{"formula": "unimolecular gas-phase decomposition of InCl(OH) to InCl + OH", "xc": "B2GP-PLYP-D3(BJ)//ωB97X-D3(BJ)", "remark": "not checked against measurements", "BDE(0 K) [eV]": 1.55}
{"formula": "gas-phase dissociation AlMe2Br → AlMeBr + CH3", "xc": "CCSD(T)//ωB97X-D3(BJ)", "remark": "not checked against measurements", "BDE(0 K) [eV]": 3.52}
{"formula": "the gas-phase dissociation IrF3 → IrF2 + F", "xc": "r2SCAN-D4//ωB97X-D3(BJ)", "remark": "not checked against measurements", "BDE(0 K) [eV]": 3.64}
{"formula": "gas-phase YI homolysis to Y and I", "xc": "ωB97M-V//ωB97X-D3(BJ)", "remark": "not checked against measurements; includes a large, rough spin-orbit shift; an atom's spin-orbit lowering may be too small", "BDE(0 K) [eV]": 3.55}
{"formula": "gas-phase dissociation Cu(hfac) → Cu + hfac", "case": "hfac: hexafluoroacetylacetonato", "xc": "r2SCAN-D4//ωB97X-D3(BJ)", "remark": "not checked against measurements", "BDE(0 K) [eV]": 3.81}
{"formula": "gas-phase bond fission of SiHF2I yielding SiHF2 + I", "xc": "CCSD(T)//ωB97X-D3(BJ)", "remark": "not checked against measurements", "BDE(0 K) [eV]": 3.32}
{"formula": "gas-phase dissociation Ru(CO)3(NMe3) → Ru(CO)3 + NMe3", "xc": "r2SCAN-D4//ωB97X-D3(BJ)", "remark": "not checked against measurements", "BDE(0 K) [eV]": 1.65}
{"formula": "unimolecular gas-phase decomposition of Sn(OH)2 to Sn(OH) + OH", "xc": "CCSD(T)//ωB97X-D3(BJ)", "remark": "not checked against measurements", "BDE(0 K) [eV]": 4.15}